When Mg2NiAg in P4/mmm is calculated with r2SCAN meta-GGA, the Ni 3d orbital occupancy per atom is 9.1, the mean energy of the filled nickel 3d states measured from the Fermi level is -1.48 eV, the Ag 4d orbital occupancy per atom is 9.9 and the mean energy of the filled silver 4d states measured from the Fermi level is -5.69 eV.
We ran r2SCAN meta-GGA on Sr2Ni3PdAs4 in P-4m2 and found that its As 4p orbital occupancy per atom is 4.0 and its mean energy of the filled arsenic 4p states measured from the Fermi level is -3.66 eV.
When Al$_{8}$CoZn$_{3}$O$_{16}$ in P$\bar{4}$m2, tetragonal is calculated with r2SCAN+U, the O 2p orbital occupancy per atom is 5.2 and the centre of gravity of the occupied O 2p states with respect to the top of the valence band is -3.43 eV.
We ran r2SCAN meta-GGA on In$_{2}$Zn$_{2}$F$_{7}$ in C2/m, monoclinic and found that its Zn 3d orbital occupancy per atom is 10, its mean energy of the filled zinc 3d states measured from the Fermi level is -7.21 eV, its In 5s orbital occupancy per atom is 1.2, its mean energy of the filled indium 5s states measured from the Fermi level is -4.21 eV, its In 5p orbital occupancy per atom is 0.7 and its mean energy of the filled indium 5p states measured from the Fermi level is -5.80 eV.
We ran r2SCAN meta-GGA on SnTi$_{4}$P$_{2}$S in P$\bar{6}$m2, hexagonal and found that its P 3p orbital occupancy per atom is 3.8, its mean energy of the filled phosphorus 3p states measured from the Fermi level is -4.28 eV, its S 3p orbital occupancy per atom is 4.7 and its mean energy of the filled sulfur 3p states measured from the Fermi level is -5.25 eV.
We ran r2SCAN meta-GGA on AgCe2P2N in C2/m and found that its Ce 5d orbital occupancy per atom is 1.9, its mean energy of the filled cerium 5d states measured from the Fermi level is -3.19 eV, its Ce 4f orbital occupancy per atom is 1.1, its mean energy of the filled cerium 4f states measured from the Fermi level is -0.96 eV, its Ag 4d orbital occupancy per atom is 9.7 and its mean energy of the filled silver 4d states measured from the Fermi level is -5.47 eV.
When (NH4)2PdCl6 in Fm-3m is calculated with r2SCAN+rVV10, the N 2p orbital occupancy per atom is 4.2, the centre of gravity of the occupied N 2p states with respect to the top of the valence band is -7.41 eV, the H 1s orbital occupancy per atom is 0.4, the centre of gravity of the occupied H 1s states with respect to the top of the valence band is -7.41 eV, the Pd 4d orbital occupancy per atom is 8.2 and the centre of gravity of the occupied Pd 4d states with respect to the top of the valence band is -3.44 eV.
We ran r2SCAN meta-GGA on Ti4NbN2 in R-3m and found that its Ti 3d orbital occupancy per atom is 2.7, its mean energy of the filled titanium 3d states measured from the Fermi level is -2.15 eV, its Nb 4d orbital occupancy per atom is 4.3, its mean energy of the filled niobium 4d states measured from the Fermi level is -1.51 eV, its N 2p orbital occupancy per atom is 4.1 and its mean energy of the filled nitrogen 2p states measured from the Fermi level is -5.45 eV.
We ran r2SCAN meta-GGA on ordered Hf$_{0.5}$Ti$_{0.5}$CoIrGa in P$\bar{4}$m2, tetragonal and found that its Ir 5d orbital occupancy per atom is 8.0, its mean energy of the filled iridium 5d states measured from the Fermi level is -3.41 eV, its Ga 4s orbital occupancy per atom is 1.1, its mean energy of the filled gallium 4s states measured from the Fermi level is -7.83 eV, its Ga 4p orbital occupancy per atom is 2.6 and its mean energy of the filled gallium 4p states measured from the Fermi level is -3.98 eV.
We ran r2SCAN+rVV10 on C$_{10}$H$_{11}$N$_{3}$OS in P$\bar{1}$, triclinic and found that its N 2p orbital occupancy per atom is 3.2, its centre of gravity of the occupied N 2p states with respect to the top of the valence band is -4.33 eV, its S 3p orbital occupancy per atom is 4.3 and its centre of gravity of the occupied S 3p states with respect to the top of the valence band is -1.14 eV.
We ran r2SCAN meta-GGA on SnCaRb$_{2}$O$_{4}$ in I$\bar{4}$, tetragonal and found that its O 2p orbital occupancy per atom is 5.2 and its centre of gravity of the occupied O 2p states with respect to the top of the valence band is -0.82 eV.
We ran r2SCAN meta-GGA on Ti2Fe2Ru2GaAl in P-4m2 and found that its Ga 4s orbital occupancy per atom is 1.2, its mean energy of the filled gallium 4s states measured from the Fermi level is -7.53 eV, its Ga 4p orbital occupancy per atom is 2.6, its mean energy of the filled gallium 4p states measured from the Fermi level is -3.50 eV, its Al 3p orbital occupancy per atom is 2.4 and its mean energy of the filled aluminum 3p states measured from the Fermi level is -3.39 eV.